the monoclinic MgCd₄Se₂Te₃(010) surface [Cm] (4.5 Å thin film) was studied in DFT-HSE06, where its computed minimum direct energy gap equals 2.927 eV. The (100) surface of Mg2Zn3S5 [Imm2] (7.7 Å film) was studied in HISS, where its ionization energy equals 7.32 eV.